Calculated properties

ordered Sn₀.₅Si₀.₂₅Ge₀.₂₅Se₂ (P-1, No. 2), pressure: 1 GPa; PET-OMAD-S (machine-learned potential); mean atomic volume 23.7 Å3/atom